First-principles data

Q: What does r2SCAN+rVV10 give for the trigonal dititanium oxide (0001)/orthorhombic strontium zinc oxide (001) interface?
A: The shortest film–substrate distance is 1.92 Å and the dipole-induced potential shift at the interface is 1.49 eV.